Computed values

MoF6(ads) on β-Si3N4(0001), surface termination 6.0 OH/nm² + 6.0 NH/nm², coverage 0.67 per nm², intact by RPBE-D3//r²SCAN+rVV10 (remark: not checked against measurements; the surface is metastable, as it has a lower form; a bond of the surface opens) -> adsorption energy, defined as E(adsorbate/surface) − E(surface) − E(free adsorbate) -0.03 eV
hydroxylated α-Al2O3(0001) termination with 15.3 μ-OH/nm², surface O atom (bonded to 2 H and 2 Al; donating an H bond to Br, donating 2 H bonds to O; level with the adsorbate-free surface's top heavy atom) beside reacted HBr (split into Br (with no bond to the surface) and H (on O)), coverage 0.73 per nm² by HSE06 ΔSCF on r²SCAN+rVV10 geometries (remark: its lab check passed, but had no case like this; other products may be lower) -> O 1s core-level binding energy (CLBE, from the surface's pre-adsorption vacuum level, aligned to one measured peak) 537.40 eV, oxygen 1s core-electron binding energy shift (ΔCEBE) from the same level in the substrate 3.24 eV
a 3-atom Cu cluster on Pt(111), lowest heaped or upright form by r²SCAN+rVV10 (remark: the program warned about an electronic state) -> shortest Cu-Cu distance in the cluster 2.30 angstrom, shortest adsorbate–Pt(surface) distance 2.50 angstrom, net Bader charge of the cluster 0.58 e, ms of the cluster (Hirshfeld, net) 0.0 Bohr magnetons, adhesion energy from a single-point free-cluster reference at the supported geometry (positive if bound) 6.18 eV
wurtzite Ga0.75Sc0.25N doped with 16.7% B on the cation sites, stress-free, one quasi-random Ga28Sc12B8N48 cell by r²SCAN+rVV10 (remark: not checked against measurements) -> longitudinal acoustic velocity along c (open circuit) 7.53 km/s
low-density amorphous InGaZnO4 (5.53 g/cm³), Zn atom (bonded to 4 O; to 5 O without the defect; 3.81 Å from the defect) at an O vacancy (charge 0; the missing O was bonded to 2 In and 1 Ga; nearest metals In at 1.5 Å, In at 2.0 Å, Ga at 2.9 Å, Ga at 3.2 Å and In at 3.2 Å) by DFT-r2SCAN (remark: not checked against measurements; a learned potential made the glass; with the core hole its sign may differ) -> initial-state chemical shift of the Zn 1s binding energy from its mean in the defect-free film 0.32 eV, initial-state ΔBE(Zn 1s) vs. the same atom without the defect 0.38 eV
Si-Br bond scission by HF in the halogen-etched Si model cluster Si(SiH3)3-Br in water, 3 further explicit waters, etchant at 1 mol/L, associative path by r²SCAN-D4/SMD//B3LYP-D4 (remark: this method missed its lab check; rough, as its top isn't a saddle) -> Gibbs free energy of activation ΔG‡ at 25 °C for the greatest climb from the reactants or any previously reached minimum 43.3 kJ/mol, log10 k (Eyring, per bond, k in s⁻¹, 25 °C, 1 M etchant) 5.2
(-111)-oriented monoclinic HfO2 after surface hydroxylation (2.3 × 10¹⁴ terminal and 2.3 × 10¹⁴ bridging OH groups/cm²), C atom (in C9H17HfN2O3; bonded to 3 H and N; one of 4 alike) of the adsorbed product of the step O-Hf(C5H5)(NMe2)2* + O3 → O-Hf(NMe2)2(C5H5O3)* (earlier: HfCp(NMe2)3 binds at O-H and loses NMe2 as HNMe2), coverage 0.76 per nm² by PBEsol ΔSCF on r²SCAN+rVV10 geometries (remark: not checked against measurements; the product may have lower forms) -> C 1s core-level shift (CLS) from the C site with 3 H and one N as bonded neighbors in gas-phase Hf(C5H5)(NMe2)3 -0.73 eV
gaseous MoOI2 by ωB97M-V//PBE0-D3(BJ) -> energy of the broken-symmetry singlet relative to the triplet 27.2 kJ/mol
bare NiAl(110) surface, O atom (bonded to N, and to Al of the surface) of intact adsorbed N2O, coverage 1.08 per nm² by PBEsol ΔSCF on r²SCAN+rVV10 geometries (remark: its lab check passed, but had no case like this; at best metastable, as a reacted form is lower) -> O 1s core-level binding energy relative to EF (calibrated against one experimental peak) 530.74 eV
reaction Mo(PhMe)2(g) + 10 CH3OH(g) → Mo(s) + 10 CO(g) + 14 CH4(g) by rev-vdW-DF2 (remark: this method missed its lab check, putting depositions too far uphill) -> electronic contribution to the reaction energy 0.66 eV, Gibbs free energy change at 200 °C for gaseous reactants and products each at 1 bar -9.50 eV, Gibbs free energy change at 300 °C for gaseous reactants and products each at 1 bar -11.32 eV, Gibbs free energy change at 400 °C for gaseous reactants and products each at 1 bar -13.11 eV
non-crystalline In-Ga oxide of metal composition In:Ga = 1:1, O atom (bonded to 2 In and 2 Ga; to 2 In and 1 Ga without the defect; 3.41 Å from the defect) at interstitial H (charge -1; as a hydroxyl; nearest metals In at 2.4 Å, In at 2.5 Å, Ga at 2.8 Å, In at 2.9 Å and In at 3.0 Å) by LAK on r²SCAN geometries (remark: such values missed their lab check; a learned potential made the glass; it may ionize in a larger cell; metals trap two of the electrons, and in HSE06 such forms are almost never as stable as charge +1; includes a lasting rearrangement of the glass) -> ¹⁷O quadrupole coupling constant (C_Q) 1.54 MHz
CH2C(O)CHCCHC* → CCHCCHCO* + CH2* on Rh(111) by rev-vdW-DF2 -> transition-state C–C bond length for the bond being broken 1.86 angstrom, ν‡ (magnitude of the imaginary frequency, fixed slab) 389 1/cm, q_ads(TS), net Bader charge -0.83 e, ΔZPE‡ (forward) -0.10 eV
H2P2O7²⁻ in aqueous solution, singlet, protonated at phosphoryl O ×2; ligand, in any protonation state: pyrophosphate by B3LYP-D4/C-PCM with no outer waters -> max. harmonic vib. freq. 3762 1/cm
LaF3(0001), reaction La* + F* + SiH4(g) → LaH* + SiH3F(g) at a top La atom (originally bonded to 9 F), 1.33 nm² cell by ωB97M-V//r²SCAN+rVV10 (remark: not checked against measurements) -> energy change on ligand uptake 1.15 eV
methyl-terminated amorphous SiO2 with residual OH (2.8 Si-CH3 and 1.4 OH per nm²), a model of SiOCH, reaction OH* + PhCOOH → C7H5O2* + H2O (PhCOOH = benzoic acid), 1.45 nm² cell by rev-vdW-DF2//r²SCAN+rVV10 (remark: not checked against measurements; one patch of a glass that a learned potential made; the slab may have a lower form) -> reaction energy with the products still adsorbed, referenced to the separated reactants -0.47 eV, overall energy change of reaction from isolated reactants to isolated products 0.00 eV, desorption energy of the gaseous by-product 0.47 eV
Si3H8_ad on the Si termination of tetragonal MoSi2(112) already bearing O adatoms at an areal density of 12.1 nm⁻², 1.24 nm² cell by rev-vdW-DF2 (remark: this method missed its lab check on clean surfaces; the surface itself rearranges; the layer has a lower arrangement that the search missed; may include a further rebuilding of the surface; it binds differently on the clean surface) -> shift in adsorption energy vs. the clean surface (positive if weaker) -0.22 eV
Al diffusion along the Σ5 (310)[001] symmetric tilt grain boundary in fcc Cu by DFT-PBEsol (remark: the same calculation in r2SCAN missed its lab check; may depend on the cell's width) -> Q = E_f + Em along [1-30] (E_f = 0 if no defect must form) 1.17 eV, activation energy in the easiest direction minus the bulk value -1.04 eV, Qgb,min − Q_bulk + E_seg -1.29 eV
Ru (0001), bare, reaction Ru(C6H6)(chd) → Ru(chd)* + C6H6* (Ru(C6H6)(chd) = (benzene)(1,3-cyclohexadiene)ruthenium) at a full inhibitor layer of bis(dimethylamino)dimethylsilane (bound by SiMe2(NMe2)2 → SiC6H17N2* + ½ H2; 1.9 per nm²), 1.57 nm² cell, gas at 10 Pa by transition-state theory on rev-vdW-DF2//r²SCAN+rVV10 (remark: not checked against measurements; a higher saddle may lie on the way; an unconfirmed saddle; the inhibitors move aside, over an unknown barrier; the product can fall back, so it assumes a further step that takes 1 s; with estimated vibrations) -> log10 of the net turnover frequency in s⁻¹ at 150 °C, neglecting competing reactions -8.3, log10 of the net turnover frequency in s⁻¹ at 250 °C, neglecting competing reactions -8.0, log10 of the net turnover frequency in s⁻¹ at 350 °C, neglecting competing reactions -9.0
the gas-phase ion-pair formation e⁻ + LaCl3(AsH3) → LaCl2(AsH3)⁺ + Cl⁻ + e⁻ by PBE0-D3(BJ)//ωB97X-D3(BJ) (remark: not checked against measurements) -> reaction threshold energy from thermochemistry at 0 K 7.22 eV
gas-phase dissociation InCl2(NEt2)⁺ → InCl(NEt2)⁺ + Cl by ωB97M-V//ωB97X-D3(BJ) (remark: not checked against measurements; the ion is at best metastable) -> D(0 K) 2.88 eV
hydroxylated (-111) surface of monoclinic ZrO2, with 4.5 bridging OH groups per nm², reaction O-H* + HfCl4 → O-HfCl3* + HCl at a full inhibitor layer of aniline (bound by aniline + OH* → C6H6N* + H2O; 2.3 per nm²), less one molecule per cell,, 1.33 nm² cell by rev-vdW-DF2//r²SCAN+rVV10 (remark: not checked against measurements; the separated products may be too high) -> overall energy change of reaction from isolated reactants to isolated products -1.49 eV
4H-SiC (P63mc), Be on C's site, on the quasi-cubic site of C, net spin 1 μB at charge -1 and 0 μB at charge -2 by DFT-HSE06 (remark: the same atoms are lower as another defect) -> (-1/-2) thermodynamic transition level above the valence band edge 2.22 eV, (-1/-2) thermodynamic transition level below the conduction band edge 0.92 eV; vs expt.: SiC (phase not stated): defect level above the valence band = 0.42 eV (for Be, Hall mobility, acceptor, one of two levels of double acceptor, simplified analysis, Hall measurements)
reaction CHCHCCHCH* + O* → CHCHCCHC* + OH* on the Ni(111) surface by harmonic transition-state theory on RPBE//rev-vdW-DF2 -> log10 of the forward rate constant in s⁻¹ at 200 °C, per site at unit coverages -2.1, log10 of the forward rate constant in s⁻¹ at 300 °C, per site at unit coverages 0.6, log10 of the forward rate constant in s⁻¹ at 400 °C, per site at unit coverages 2.5, log₁₀(k_−1/s⁻¹), reverse step, per site with θ = 1 for each reacting adsorbate, T = 300 °C 3.5
interstitial nitrogen impurity at the Σ5 (310)[001] symmetric tilt grain boundary of CsCl-type RuAl, one solute atom per 0.84 nm² by DFT-PBEsol (remark: not checked against measurements) -> Rice-Wang change in work of separation per solute atom, solute left in its as-cleaved position (negative if embrittling) -0.54 eV